HSE12 run on AlW (space group No. 227) finished: V/N = 14.9 Å³ per atom